DFT results

| Crystal | Space group | System | Method | Electron work function [eV] | measured |
|---|---|---|---|---|---|
| rhombohedral Nb$_{5}$W$_{3}$ (01$\bar{1}$8) surface | R$\bar{3}$m, No. 166 | - | r2SCAN | 4.62 | - |
| tetragonal Ir$_{8}$Mn (211) surface | I4/mmm, No. 139 | - | r2SCAN | 4.96 | - |
| trigonal CGeTiV (10$\bar{1}$0) surface | P$\bar{3}$m1, No. 164 | - | r2SCAN | 4.03 | - |
| orthorhombic AlErMn (121) surface | Imma, No. 74 | - | r2SCAN | 3.58 | - |
| trigonal GdLa$_{2}$O$_{3}$ (10$\bar{1}$2) surface | P$\bar{3}$m1, No. 164 | - | r2SCAN | 2.34 | - |
| tetragonal Ba$_{2}$S$_{4}$Ta (001) surface | I4/mmm, No. 139 | - | r²SCAN+rVV10 | 2.84 | - |
| orthorhombic Pd$_{2}$Zn (101) surface | Pnma, No. 62 | - | r2SCAN | 4.65 | - |
| orthorhombic Ag$_{2}$SbSe$_{3}$ (010) surface | Pnma, No. 62 | - | r²SCAN+rVV10 | 4.94 | - |
| orthorhombic N$_{4}$Ta$_{2}$Tm (130) surface | Cmcm, No. 63 | - | r2SCAN | 2.55 | - |
| fcc elemental gallium (100) surface | - | - | PBEsol | 4.21 | Ga (phase not stated): work function = 4.2 eV (polycrystal or average over low-index faces) |
| monoclinic Fe$_{2}$Pd$_{5}$ (201) surface | C2/c, No. 15 | - | r2SCAN | 4.78 | - |
| mu-phase Ni$_{6}$Ta$_{7}$ (10$\bar{1}$4) surface | - | spin polarisation off | r2SCAN | 4.06 | - |
| tetragonal CaZn$_{11}$ (110) surface | I4$_{1}$/amd, No. 141 | - | r2SCAN | 3.93 | - |
| rhombohedral CsMo$_{6}$Se$_{7}$ (11$\bar{2}$0) surface | R$\bar{3}$, No. 148 | - | r2SCAN | 5.01 | - |
| monoclinic Co$_{4}$Fe$_{5}$Ge (101) surface | C2/m, No. 12 | - | r2SCAN | 4.83 | - |
| monoclinic C$_{5}$Fe$_{11}$Mo$_{6}$ (001) surface | C2/m, No. 12 | - | r2SCAN | 4.15 | - |
| orthorhombic C$_{2}$GaV$_{5}$ (121) surface | Immm, No. 71 | - | r²SCAN+rVV10 | 4.28 | - |
| PaRhAl5 | P4/mmm | (312) surface | r2SCAN | 3.76 | - |
| tetragonal MgTh (103) surface | P4/nmm, No. 129 | - | r2SCAN | 3.51 | - |
| Y3Rh4Hg | R-3m | (01-18) surface | r2SCAN | 3.68 | - |
| monoclinic niobium diarsenide (NbAs$_{2}$) | C2/m, No. 12 | (10$\bar{1}$) surface plane | r2SCAN | 5.11 | - |
| tetragonal Si$_{3}$Zr$_{5}$ (100) surface | I4/mcm, No. 140 | - | r2SCAN | 3.93 | - |
| hexagonal Co$_{2}$Si$_{3}$ (0001) surface | P6$_{3}$/mmc, No. 194 | spin polarisation off | r2SCAN | 4.82 | - |
| Zr2CuSi4 | Cmcm | (111) surface | r2SCAN | 4.22 | - |